DFT results

| compound | symmetry | system | theory | remark | result |
|---|---|---|---|---|---|
| Pt (platinum) | Fm-3m, No. 225 | Ar–vacancy complex, nearest neighbors of Ar: 12 Pt | DFT (r2SCAN) | run without spin, though r2SCAN would give the crystal moments | Bader charge of Ar -0.05 e; Bader volume of Ar 13.5 Å³ |
| amorphous Y2Si2O7 | - | one Ar atom, at one cell's bottleneck, in a ring of 4 Y, 2 Si and 6 O atoms, centred 1.83 Å from the nearest atom of the undisturbed glass, closest contact Ar to O 2.56 Å, at the transition state | r2SCAN+rVV10 | a learned potential made the glass; bonds of the glass change; one of the path's saddles is unconfirmed, so the barrier may be too low | Bader charge of Ar -0.02 e; largest displacement of an atom of the glass 1.41 Å; strain energy of the glass 2.56 eV; strain energy that stays once the gas is removed 0.33 eV |
| MgSiO3 in non-crystalline form | - | one Ar atom, at one cell's bottleneck, in a ring of 5 Mg, 2 Si and 7 O atoms, centred 1.27 Å from the nearest atom of the undisturbed glass, closest contact Ar to O 2.48 Å, at the transition state | r2SCAN+rVV10 | a learned potential made the glass; bonds of the glass change | Bader charge of Ar -0.06 e; largest displacement of an atom of the glass 1.39 Å; strain energy of the glass 1.39 eV; strain energy that stays once the gas is removed 0.04 eV |
| Ru2Al3 | I4/mmm | Ar migration by the interstitial mechanism, at the highest saddle for diffusion within the (001) plane, Ar next to 2 Ru and 3 Al | DFT (r2SCAN) | - | Bader charge of Ar -0.47 e; Bader volume of Ar 13.6 Å³ |
| Mo3Si (trimolybdenum silicide) | Pm-3n, No. 223 | Ar bound to the Si vacancy, nearest neighbors of Ar: 12 Mo | DFT (r2SCAN) | - | Bader charge of Ar -0.33 e; Bader volume of Ar 13.8 Å³ |
| RhAl (rhodium aluminide) | Pm-3m, No. 221 | Ar bound to the Al vacancy, 8 Rh and 6 Al around the argon atom | DFT (r2SCAN) | - | Bader charge of Ar -0.17 e; Bader volume of Ar 13.5 Å³ |
| RhSi (rhodium monosilicide) | Pnma, No. 62 | Ar bound to the Si vacancy, 6 Rh and 4 Si around the argon atom | DFT (r2SCAN) | - | Bader charge of Ar -0.10 e; Bader volume of Ar 14.5 Å³ |
| amorphous TiSi2O6 | - | one Ar atom, at one cell's bottleneck, in a ring of 1 Ti, 7 Si and 8 O atoms, centred 1.75 Å from the nearest atom of the undisturbed glass, closest contact Ar to O 2.66 Å, at the transition state | r2SCAN+rVV10 | a learned potential made the glass | Bader charge of Ar -0.01 e; largest displacement of an atom of the glass 1.11 Å; strain energy of the glass 0.56 eV |